Calculated properties

| Crystal | Space group | Functional | Result |
|---|---|---|---|
| MnYTeO6 | No. 15 | r²SCAN+U | 4d-projected electron count per Y site in the occupied bands 1.0; VBM-referenced center of mass of the occupied Y 4d partial DOS -4.12 eV; 3d-projected electron count per Mn site in the occupied bands 4.9; VBM-referenced center of mass of the occupied Mn 3d partial DOS -3.78 eV; 5s-projected electron count per Te site in the occupied bands 0.7; VBM-referenced center of mass of the occupied Te 5s partial DOS -10.27 eV |
| GaPtZr6 | No. 200 | r²SCAN | 4p-projected electron count per Ga site in the occupied bands 2.5; barycentre of the filled part of the Ga 4p band referenced to the Fermi energy -2.16 eV |
| Au9Sr3Ge2 | No. 58 | r²SCAN | 5d-projected electron count per Au site in the occupied bands 9.8; barycentre of the filled part of the Au 5d band referenced to the Fermi energy -4.59 eV; 4s-projected electron count per Ge site in the occupied bands 1.7; barycentre of the filled part of the Ge 4s band referenced to the Fermi energy -8.86 eV; 4p-projected electron count per Ge site in the occupied bands 3.4; barycentre of the filled part of the Ge 4p band referenced to the Fermi energy -3.36 eV |
| K2AgNiBr6 | I4/m | r²SCAN+U+rVV10 | 3p-projected electron count per K site in the occupied bands 6.0; barycentre of the filled part of the K 3p band referenced to the Fermi energy -12.59 eV; 4d-projected electron count per Ag site in the occupied bands 9.7; barycentre of the filled part of the Ag 4d band referenced to the Fermi energy -3.53 eV; 3d-projected electron count per Ni site in the occupied bands 8.4; barycentre of the filled part of the Ni 3d band referenced to the Fermi energy -3.81 eV |
| ScRhIn | Pnma | r²SCAN | 3d-projected electron count per Sc site in the occupied bands 1.7; barycentre of the filled part of the Sc 3d band referenced to the Fermi energy -2.19 eV; 4d-projected electron count per Rh site in the occupied bands 8.5; barycentre of the filled part of the Rh 4d band referenced to the Fermi energy -2.53 eV; 5s-projected electron count per In site in the occupied bands 1.1; barycentre of the filled part of the In 5s band referenced to the Fermi energy -6.22 eV |
| C15H15N3S | No. 2 | r²SCAN+rVV10 | 3p-projected electron count per S site in the occupied bands 4.4; VBM-referenced center of mass of the occupied S 3p partial DOS -1.30 eV |
| AlZn2CaSi | No. 119 | r²SCAN | 3d-projected electron count per Zn site in the occupied bands 9.9; barycentre of the filled part of the Zn 3d band referenced to the Fermi energy -7.89 eV; 3p-projected electron count per Al site in the occupied bands 2.8; barycentre of the filled part of the Al 3p band referenced to the Fermi energy -3.77 eV; 3p-projected electron count per Si site in the occupied bands 3.6; barycentre of the filled part of the Si 3p band referenced to the Fermi energy -3.56 eV |
| Mo4V2Nb5 | No. 12 | r²SCAN | 4d-projected electron count per Nb site in the occupied bands 4.3; barycentre of the filled part of the Nb 4d band referenced to the Fermi energy -1.91 eV; 3d-projected electron count per V site in the occupied bands 3.8; barycentre of the filled part of the V 3d band referenced to the Fermi energy -1.38 eV; 4d-projected electron count per Mo site in the occupied bands 5.3; barycentre of the filled part of the Mo 4d band referenced to the Fermi energy -2.15 eV |